Computed values

According to optB88-vdW on rev-vdW-DF2 geometries, an ordered monolayer of the amine C18H39N (R-NH2 → RNH2*, R = octadecyl) on bare AlN(10-10) (4.32 molecules per nm², 2 per cell) (remark: this kind of calculation missed its lab check; such changes were mostly too negative; protons moved, so the layer isn't quite the equation's product) has a work function shift ΔΦ on coating (vacuum-level step, excluding band bending) of -0.49 eV.